According to WC, a (11-20)-oriented surface of Sr2NiCu (No. 160) (4.2 Å film) (remark: doubtful: it includes the strain energy of another functional's geometry) has a surface energy of 0.94 J/m2. According to TM, the (010) surface of LiAuP2 (C2/m) (4.8 Å film) (remark: doubtful: it includes the strain energy of another functional's geometry) has a surface energy of 0.50 J/m2. According to PET-OMat-S (machine-learned potential), the (100) surface of MgIrGe (P4/nmm) (10.2 Å film) has a surface energy of 1.24 J/m2. At the HSE06 level, the (001) surface of Rb2SbF5 (Cmcm) (6.8 Å film) shows a surface energy of 0.20 J/m2. At the HSE06 level, the (100) surface of MgTi2Pt2 (P4/mbm) (3.8 Å film) (remark: doubtful: it includes the strain energy of another functional's geometry) shows a surface energy of 1.95 J/m2. According to HISS, the (100) surface of KAuCl2 (C2/m) (12.2 Å film) (remark: doubtful: it includes the strain energy of another functional's geometry) has a surface energy of 0.07 J/m2. At the optB88-vdW level, a (100)-oriented surface of TaNb2Si2 (No. 127) (13.4 Å film) (remark: doubtful: it includes the strain energy of another functional's geometry) shows a surface energy of 2.53 J/m2. At the r²SCAN level, a (100)-oriented surface of MgSc2Ge2 (No. 127) (13.9 Å film) shows a surface energy of 1.49 J/m2. At the HSE06 level, the (101) surface of Zr5Al3 (I4/mcm) (4.8 Å film) (remark: doubtful: it includes the strain energy of another functional's geometry) shows a surface energy of 1.72 J/m2. At the WC level, the (100) surface of HgTlCl (P4/nmm) (8.7 Å film) (remark: doubtful: it includes the strain energy of another functional's geometry) shows a surface energy of 0.20 J/m2. According to AM05, the (010) surface of Y2PdCuAl4 (Amm2) (8.5 Å film) (remark: doubtful: it includes the strain energy of another functional's geometry) has a surface energy of 1.69 J/m2. At the r²SCAN level, a (110)-oriented surface of CoPdZn2 (No. 123) (4.1 Å film) shows a surface energy of 1.27 J/m2. At the LDA+SOC level, a (100)-oriented surface of MnPt2Cu6 (No. 12) (5.3 Å film) (remark: not the ground state; doubtful: it includes the strain energy of another functional's geometry) shows a surface energy of 2.10 J/m2. According to PBEsol+D3, the (100) surface of Cu2InGaSe2Te2 (C2) (5.9 Å film) (remark: doubtful: it includes the strain energy of another functional's geometry) has a surface energy of 0.72 J/m2. At the r²SCAN level, a (010)-oriented surface of BaSr2RhO5 (No. 71) (8.9 Å film) shows a surface energy of 1.51 J/m2. At the LDA level, a (110)-oriented surface of CaHf4Zn5 (No. 123) (4.7 Å film) (remark: doubtful: it includes the strain energy of another functional's geometry) shows a surface energy of 1.98 J/m2. At the r2SCAN+rVV10 level, a (11-20)-oriented surface of RbKZn2P2 (No. 164) (4.0 Å film) shows a surface energy of 0.57 J/m2. According to r²SCAN, a (110)-oriented surface of CaYRh2 (No. 123) (7.1 Å film) has a surface energy of 1.34 J/m2. According to r²SCAN, the (100) surface of MnAg3S4 (I-42m) (8.4 Å film) has a surface energy of 0.42 J/m2. At the PET-OMat-S (machine-learned potential) level, a (110)-oriented surface of Rh4PtAl5 (No. 123) (8.3 Å film) shows a surface energy of 1.56 J/m2. According to PET-OMat-S (machine-learned potential), a (001)-oriented surface of MoPt6Ni5 (No. 71) (11.4 Å film) has a surface energy of 2.03 J/m2. At the HISS level, a (101)-oriented surface of RhCo (No. 123) (10.5 Å film) (remark: doubtful: it includes the strain energy of another functional's geometry) shows a surface energy of 1.66 J/m2. According to r²SCAN, a (110)-oriented surface of Ti2NbZn3 (No. 123) (4.0 Å film) has a surface energy of 1.89 J/m2. According to r2SCAN+rVV10, a (100)-oriented surface of Ca2Ni2Zn (No. 71) (4.1 Å film) has a surface energy of 1.08 J/m2.